DFT results

We ran DFT-HSE06 on Tc_Si in α-quartz silicon(IV) oxide in P3_221 (charge-state-specific ground-state geometry) (remark: not checked against measurements) and found that its relaxation volume (charge +1, Fermi level at the valence band top) is 4.1 Å³ and its relaxation volume (charge +1, Fermi level at the conduction band bottom) is 21.0 Å³. We ran DD-PBE0 on HSE06 geometries on Au_Hf in monoclinic hafnium(IV) oxide (charge 0, spin 1/2, about C1 symmetry, nucleus: Hf with 7 O at 2.04 to 2.25 Å, 3.49 Å from the atom with the most spin) (remark: this charge is never the stable one; the isotropic part lacks core polarization) and found that its isotropic ¹⁷⁷Hf hyperfine coupling a is -5.47 MHz and its axial ¹⁷⁷Hf hyperfine coupling b (A∥ = a + 2b) is 0.36 MHz. We ran r²SCAN+rVV10//rev-vdW-DF2 on the breakup of surface-bound SiCl2OC(CH3)(CHC(CH3)(O)) into surface-bound acac and SiCl2 fragments on the IrSi(011) slab terminated by silicon (bulk cell edges b < a < c) (acac: acetylacetonate) (remark: not checked against measurements) and found that its reaction energy (each species adsorbed separately) is -0.30 eV. We ran PBEsol on r²SCAN geometries on slip by 1/3[01-1-1] on (01-12) in Ga2O3 in R-3c (between atomic planes 1.43 Å apart) (remark: not checked against measurements) and found that its unstable stacking fault energy (relaxed only along the normal) is 3298 mJ/m². When Au_i in 2H-tungsten(IV) sulfide in P6_3/mmc is calculated with DD-RSH-CAM (remark: a lower state may be missing; a charge may not be stable; this method missed its lab check on levels), the zero phonon line (hole capture at charge 0) is 1.23 eV, the relaxation energy (hole capture at charge 0) is 0.14 eV, the emission peak if radiative (hole capture at charge 0) is 1.08 eV and the emission width at 300 K (hole capture at charge 0) is 0.21 eV. We ran r²SCAN-D4//PBE0-D3(BJ) on the gas-phase reaction Al(vinyl)3 → Al(vinyl)2 + vinyl (remark: not checked against measurements) and found that its bond dissociation enthalpy at 298 K is 357.0 kJ/mol. When the dissociative (e,2e) reaction of gas-phase SiHFCl leading to neutral SiFCl and the H⁺ ion is calculated with CCSD(T)//ωB97X-D3(BJ) (remark: not checked against measurements), the thermochemical threshold energy at 0 K is 15.47 eV. We ran ωB97M-V//ωB97X-D3(BJ) on the gas-phase dissociation Hf(NMe2)2(OMe)⁺ → Hf(NMe2)2 + OCH3⁺ (rearranged) (remark: not checked against measurements) and found that its dissociation energy at 0 K is 6.56 eV. We ran transition-state theory on r²SCAN+rVV10 on HfCl4 adsorbed on a full inhibitor layer of bis(dimethylamino)dimethylsilane (bound by SiMe2(NMe2)2 → SiC6H17N2* + ½ H2; 1.2 per nm²) on bare Pt(111) (1.67 nm² cell, gas at 10 Pa) (remark: not checked against measurements; with estimated vibrations) and found that its log10 of the equilibrium fractional coverage by the intact molecule, ignoring reactions (250 °C) is 0.0. We ran HSE06 on r²SCAN geometries on a Zn atom (neighbours O at 1.92, 1.93, 1.97 and 1.97 Å; nearest metal Ga at 2.93 Å; 4.37 Å from the defect) at an O vacancy holding one H (charge 0; as H on metal; the missing O was bonded to 2 In, 1 Ga and 1 Zn; nearest metals Zn at 2.1 Å, In at 2.2 Å, In at 2.2 Å, Ga at 2.2 Å and Zn at 3.4 Å) in a-In–Ga–Zn–O with cation ratio In:Ga:Zn = 2:1:3 (remark: not checked against measurements; a learned potential made the glass; the isotropic part lacks core polarization; this form is never the stable one in HSE06) and found that its isotropic ⁶⁷Zn hyperfine coupling is -9.7 MHz, its principal ⁶⁷Zn hyperfine value (smallest in size) is -9.4 MHz, its principal ⁶⁷Zn hyperfine value (middle in size) is -9.6 MHz and its principal ⁶⁷Zn hyperfine value (largest in size) is -10.2 MHz. We ran scalar-relativistic LDA on a pair of neutral Rh and Ir atoms in vacuum (lowest-lying state found, measured from the free-atom dissociation limit) (remark: not checked against measurements; lacks spin-orbit coupling, which matters here) and found that its interaction energy (1.8 Å apart) is -2.462 eV, its interaction energy (2 Å apart) is -5.075 eV and its interaction energy (2.2 Å apart) is -5.661 eV. When an O atom (bonded to 1 Ga and 3 Zn; 3.59 Å from the defect) at interstitial H (charge -1; as a hydroxyl; nearest metals Zn at 2.5 Å, Ga at 2.8 Å, In at 2.9 Å, Zn at 3.0 Å and Ga at 3.1 Å) in a-InGaZnO4 cooled at a rate of 270 × 10¹² K/s is calculated with DFT-r2SCAN (remark: such values missed their lab check; a learned potential made the glass; metals trap two of the electrons, and in HSE06 such forms are almost never as stable as charge +1; includes a lasting rearrangement of the glass), the quadrupole coupling C_Q of ¹⁷O is -2.19 MHz and the field-gradient asymmetry η is 0.74. We ran ωB97M-V//r²SCAN+rVV10 on CF adsorbed on H-terminated Si(100)-(2×1) with one H per dimer atom (coverage 0.85 per nm², reacted: its C on 2 Si, inserted into a surface bond, and in the surface 1 Si-Si bond opened) (remark: not checked against measurements) and found that its reactive adsorption energy from the gas (negative if exothermic) is -3.19 eV. When the gas-phase protolysis RhCp(CO)2 + CH3OH → Rh(CH3O)(CO)2 + CpH is calculated with ωB97M-V//ωB97X-D3(BJ) (remark: this method missed its lab check on transition metals' reaction enthalpies), the reaction enthalpy at 298 K is 179.5 kJ/mol, the Gibbs energy of reaction at 100 °C and 1 bar is 169.9 kJ/mol, the Gibbs energy of reaction at 200 °C and 1 bar is 167.7 kJ/mol, the Gibbs energy of reaction at 300 °C and 1 bar is 165.5 kJ/mol and the Gibbs energy of reaction at 400 °C and 1 bar is 163.5 kJ/mol. When the gas-phase dissociative electron attachment e⁻ + SMe → CH3⁻ + S (parent molecule: methanethiyl radical) is calculated with ωB97M-V//ωB97X-D3(BJ) (remark: not checked against measurements), the thermochemical threshold energy at 0 K is 3.13 eV. When the first transition state in the aqueous cleavage of the Si-P bond of SiH2(OH)-PH2 (a cluster model of phosphorus-doped silicon) by HF (3 further explicit waters, etchant at 1 mol/L, associative path; at this point: Si-F forms and 2 H transfers) is calculated with B3LYP-D4/C-PCM, the Si-P distance (bond to the leaving group) is 2.291 Å, the magnitude of the imaginary frequency is 541 cm-1, the Si-F distance (forming bond) is 1.910 Å and the angle between the forming bond and the bond to the leaving group is 85 degrees.